DFT results

Formula; Space group; Theory; Optical absorption per unit volume of a small spherical particle in water between 400 and 700 nm [μm²/μm³]; Optical absorption per unit volume of a small spherical particle in water between 700 and 1350 nm [μm²/μm³]
Cu₆Ga; R3̄; r2SCAN meta-GGA; 29; 1.4
Zr2O; P-31m; r2SCAN meta-GGA; 13; 4.8
La5Bi4Sb; I4/m; r2SCAN+rVV10; 11; 4.7
Sc3NiRu2; Cmmm; r2SCAN meta-GGA; 16; 7.4
Rb2TlTeSe; P21/m; r2SCAN+rVV10; 8.2; 13
Ba3Y3ScSe8; R-3m; r2SCAN+rVV10; 1.9; 19
Ba₂Pd₆AuSb; C2/m; r2SCAN meta-GGA; 18; 5.4
Nb2NiSi2; Immm; r2SCAN meta-GGA; 13; 4.7
Sc₆RuGe₂; P6̄2m; r2SCAN meta-GGA; 14; 6.3
K3Ag2F7; Ccce; r2SCAN meta-GGA; 7.4; 53
La3Pd4Sn4; Immm; r2SCAN meta-GGA; 17; 5.8
BaScGa; P4/nmm; r2SCAN meta-GGA; 17; 4.9
LaYNi₄In₂; Pmm2; r2SCAN meta-GGA; 17; 5.2
Zn₃In₂Ga₄; Fmmm; r2SCAN meta-GGA; 3.5; 0.99
Sn₂TeSe; R3m; r2SCAN+rVV10; 8.0; 2.2
Zr5Ir2; C2/c; r2SCAN meta-GGA; 15; 4.3
Th₂Co; C2/m; r2SCAN meta-GGA; 11; 3.2
Ba₃Ag₂P₄; C2/m; r2SCAN+rVV10; 13; 7.9
Sc₂Pd₃Ga₂; C2/m; r2SCAN meta-GGA; 18; 5.5
Y2Ni3ZnSn4; P-4m2; r2SCAN meta-GGA; 15; 8.1
Y4ZrPd15; P4/mmm; r2SCAN meta-GGA; 7.9; 4.2
MgCu₃Zn₉; C2/m; r2SCAN meta-GGA; 9.9; 2.0
LaSbSe; Imm2; r2SCAN+rVV10; 19; 7.0
AsTe2; P-3m1; r2SCAN+rVV10; 5.2; 1.1
InGa₂Ge₂; I4/mmm; r2SCAN meta-GGA; 6.5; 2.1
Pd8AlGe2; C2/m; r2SCAN meta-GGA; 19; 5.9
RuNb₄S₈; P6₃/mmc; r2SCAN meta-GGA; 8.5; 5.6
Mg₅Pt₄In; P4/mmm; r2SCAN meta-GGA; 16; 3.2
YMg₆Ag₄; P6̄m2; r2SCAN meta-GGA; 19; 3.5
Hf₄Rh₃Cu; I4/mmm; r2SCAN meta-GGA; 23; 5.2
Sr₄PdIn₃; Pmm2; r2SCAN meta-GGA; 32; 7.7
Sb₂Te; Cmcm; r2SCAN+rVV10; 6.0; 1.1